First-principles data

β-MoSi2 (space group P6222), Au substituting for Mo, 1 in 9 / DFT-r2SCAN / lattice constant a: 4.621 Å / lattice constant c: 6.603 Å / mean distance from the doped site to its 10 nearest neighbours: 2.691 Å / change in volume per atom: 2.536 %
Mg2S5Se3Zn6 (space group P3m1), Li-for-Zn substitution (site 3 of 6), 1 out of 18 / DFT-r2SCAN / lattice constant a: 3.922 Å / lattice constant c: 25.86 Å / mean distance from the doped site to its 4 nearest neighbours: 2.456 Å / change in volume per atom: 0.105 %
Ge5SnTe6 (space group Pm), Al-for-Ge substitution (site 3 of 3), 1 out of 10 / DFT-r2SCAN / lattice constant a: 4.437 Å / lattice constant b: 12.66 Å / lattice constant c: 6.168 Å / mean distance from the doped site to its 6 nearest neighbours: 2.984 Å / change in volume per atom: -1.110 %
monoclinic gallium oxide, Rh-for-Ga substitution (6-fold site), 1 out of 12 / DFT-r2SCAN / lattice constant a: 12.29 Å / lattice constant b: 3.051 Å / lattice constant c: 5.810 Å / mean distance from the doped site to its 6 nearest neighbours: 2.043 Å / change in volume per atom: 0.818 %
β-GaS (space group P63/mmc), Te substituting for S, 1 in 16 / r2SCAN+D3(BJ) / lattice constant a: 3.608 Å / mean distance from the doped site to its 3 nearest neighbours: 2.587 Å
C7Ta6W (space group C2/m) / DFT-r2SCAN / lattice constant a: 9.952 Å / lattice constant b: 4.441 Å / lattice constant c: 7.039 Å / density: 14.60 g/cm³ / mean distance to the nearest neighbour: 2.211 Å / β of the conventional cell: 98.12 °
stannite copper cadmium tin sulfide (space group I-42m), Si-for-S substitution, 1 out of 16 / DFT-r2SCAN / lattice constant a: 5.570 Å / lattice constant c: 10.99 Å / change in volume per atom: 0.536 %
ScRuNiZn (space group F-43m) / DFT-r2SCAN / lattice constant a: 6.088 Å
Br7Mn2Rb3 (space group I4/mmm) / DFT-r2SCAN (remark: not the ground state) / lattice constant a: 5.356 Å / lattice constant c: 27.54 Å
Fe8Hf3Mo (space group Cm) / DFT-PBEsol / lattice constant a: 8.329 Å / lattice constant b: 4.809 Å / lattice constant c: 8.342 Å
GaO4Zn3 (space group I-42m) / DFT-r2SCAN / lattice constant a: 4.597 Å / lattice constant c: 9.179 Å
C6Hf3NbTa2 (space group P3m1), Sc-for-Hf substitution (site 2 of 3), 1 out of 9 / DFT-r2SCAN / lattice constant a: 3.216 Å / lattice constant c: 15.77 Å / mean distance from the doped site to its 6 nearest neighbours: 2.317 Å / change in volume per atom: -0.043 %